Simulation summary

BiAuZr<sub>6</sub> [#200] / DFT-r2SCAN / E<sub>f</sub> -0.33 eV per atom
Ga<sub>2</sub>PdBa<sub>2</sub> [#12] / DFT-r2SCAN / ρ × λ (worst axis) 50.5 ×10⁻¹⁶ Ω m²